First-principles data

| Compound | Symmetry | Theory | Formation enthalpy [eV per atom] |
|---|---|---|---|
| Cr₃GeN | P4̄2₁m, No. 113 | r2SCAN meta-GGA | -0.32 |